amorphous In-Zn oxide (In:Zn = 1:5), Zn atom (bonded to 5 O; to 4 O without the defect; 2.57 Å from the defect) at interstitial H (charge +1; as a hydroxyl; nearest metals Zn at 2.2 Å, Zn at 2.4 Å, Zn at 2.6 Å, Zn at 2.7 Å and In at 2.8 Å) by r2SCAN (remark: not checked against measurements; a learned potential made the glass; without the cell's charged background, about 0.2 eV higher per unit of positive charge; with the core hole its sign may differ) => Zn 1s binding energy shift without final-state effects, relative to the Zn average in the defect-free film -0.02 eV, Zn 1s BE shift (initial state only, same atom, defective minus pristine) 0.05 eV
amorphous In-Ga-Zn-O (In:Ga:Zn = 1:3:6), Zn atom (bonded to 5 O; to 4 O without the defect; 2.75 Å from the defect) at interstitial H (charge -1; as a hydroxyl; nearest metals Zn at 2.6 Å, Zn at 2.6 Å, Zn at 2.6 Å, Ga at 2.7 Å and Zn at 2.7 Å) by r2SCAN (remark: not checked against measurements; a learned potential made the glass; metals trap two of the electrons, and in HSE06 such forms are almost never as stable as charge +1; includes a lasting rearrangement of the glass; without the cell's charged background, about 0.2 eV higher per unit of positive charge; with the core hole its sign may differ) => Zn 1s binding energy shift without final-state effects, relative to the Zn average in the defect-free film -0.07 eV, Zn 1s BE shift (initial state only, same atom, defective minus pristine) -0.42 eV
amorphous Ga-Zn mixed oxide with a molar Ga-to-Zn ratio of 2:1, Zn atom (neighbours O at 1.83, 1.93 and 1.95 Å; nearest metal Zn at 2.93 Å; 2.17 Å from the defect) at an O vacancy (charge +2; the missing O was bonded to 2 Ga and 1 Zn; nearest metals Zn at 2.2 Å, Ga at 2.9 Å, Ga at 3.4 Å, Ga at 3.4 Å and Zn at 3.4 Å) by r2SCAN (remark: not checked against measurements; a learned potential made the glass; includes a lasting rearrangement of the glass; without the cell's charged background, about 0.2 eV higher per unit of positive charge; with the core hole its sign may differ) => Zn 1s binding energy shift without final-state effects, relative to the Zn average in the defect-free film 1.16 eV, Zn 1s BE shift (initial state only, same atom, defective minus pristine) 0.73 eV
amorphous Ga-Zn mixed oxide with a molar Ga-to-Zn ratio of 1:5, Zn atom (bonded to 4 O; 2.53 Å from the defect) at an O vacancy (charge +2; the missing O was bonded to 4 Zn; nearest metals Zn at 1.6 Å, Zn at 1.9 Å, Zn at 2.2 Å, Zn at 2.5 Å and Zn at 3.1 Å) by r2SCAN (remark: not checked against measurements; a learned potential made the glass; includes a lasting rearrangement of the glass; without the cell's charged background, about 0.2 eV higher per unit of positive charge; with the core hole its sign may differ) => Zn 1s binding energy shift without final-state effects, relative to the Zn average in the defect-free film 0.00 eV, Zn 1s BE shift (initial state only, same atom, defective minus pristine) -0.14 eV